Calculated properties

Y$_5$Rh$_2$Te$_2$ (space group No. 64) | r2SCAN | mean atomic volume: 26 Å^3/atom
Co$_2$PdNb$_4$Se$_{12}$(40-1) surface (space group No. 12), no spin | r2SCAN+rVV10 | E$_{vac}$ − E$_F$: 5.5 eV
BaZn2O3 (space group Immm) | evGW0 | theoretical band-gap energy: 3.9 eV
AgCuZnSnTe$_4$ (space group No. 82) | r2SCANh | theoretical band-gap energy: 0.5 eV
CdGeN2 (space group Pna21) | DD-RSH-CAM with spin-orbit coupling | theoretical band-gap energy: 2.5 eV
LiCdBO3 (space group P-1) | HSE06+D3 | theoretical smallest direct band-gap energy E$_g$,dir: 4.37 eV | theoretical band gap with SOC: 4.36 eV | mass density: 4.62 g/cm3 | energy relative to competing phases: 6 meV/atom; vs expt.: density 4.5 g/cm³ (α, triclinic)
Sr$_3$Cu$_8$Sn$_4$ (space group No. 186) | r2SCAN, for its lowest face | E$_{surf}$: 0.85 J/m2 | electron work function: 3.30 eV
Ta$_8$Fe (space group No. 148) | r2SCAN | mass density: 16.06 g/cm3 | energy relative to competing phases: 76 meV/atom | crystal binding energy relative to isolated atoms: 7.54 eV atom⁻¹ | total density of states (TDOS) at E$_F$: 1.05 per eV per atom
ZrTa2C2 (space group R-3m) | r2SCAN | shear modulus μ: 165 GPa | elastic modulus (E): 406 GPa
AgAlO$_2$(110) surface (space group No. 33) | r2SCAN (remark: may be polar) | surface energy σ: 1.2 J/m2
ordered Ga$_{0.5}$Al$_{0.5}$Sb(01-15) surface (space group No. 160) | r2SCAN (remark: may be polar) | surface energy σ: 0.8 J/m2
Sc$_2$Se$_3$ (space group No. 70) | a fit to the RPA's screening (on r2SCAN's bands) | range-separation parameter: 1.24 Å⁻¹
Zn$_{16}$TaSi$_{15}$O$_{48}$ (space group No. 1) | r2SCAN | theoretical band-gap energy: 0.7 eV
uranyl molybdate (space group P2_1/c) | HSE06 | theoretical smallest direct band-gap energy E$_g$,dir: 4.23 eV | theoretical band gap with SOC: 3.90 eV
chalcopyrite CuInSe2 (space group I-42d), (110) surface | r2SCAN | ΔE$_{ads}$ of undissociated H$_2$O at the r²SCAN level: -0.85 eV
AuHg$_4$I$_2$ (space group No. 139), neutral vacant I site | r2SCAN+rVV10 | vacancy-induced Δμ$_{tot}$: 0.00 μ_B
Hf$_2$NiAl$_3$(02-21) surface (space group No. 166), no spin | r2SCAN | E$_{vac}$ − E$_F$: 4.1 eV
Hf$_3$Se (space group No. 63) | r2SCAN+rVV10 | bulk modulus B$_0$: 132 GPa
TlAg$_{23}$S$_8$F$_8$ (space group No. 1), start: HSE06 | GW (G₀W₀@HSE06) | theoretical band-gap energy: 1.7 eV
SrGa$_4$ (space group No. 139) | r2SCAN | shear modulus μ: 30 GPa | elastic modulus (E): 77 GPa
CaNiGe2 (space group Cmcm) | r2SCAN | mean atomic volume: 18 Å^3/atom
Ba2NiWO6 (space group Fm-3m) | r2SCAN+U+rVV10 | mass density: 7.79 g/cm3 | energy relative to competing phases: -40 meV/atom
Hg$_2$CdTe$_3$ (space group No. 9), Al in an interstitial position | r2SCAN+rVV10 | insertion voltage V$_{ins}$ (one Al atom added): -0.37 V | effective volume of one added aluminum atom: 31.3 Å^3 | Δμ$_{tot}$ of the cell upon incorporation of a single Al atom: 0.00 μ_B
Bi8NbSb7O32 (space group P-1) | r2SCAN | mass density: 8.16 g/cm3 | energy relative to competing phases: 3 meV/atom | crystal binding energy relative to isolated atoms: 4.36 eV atom⁻¹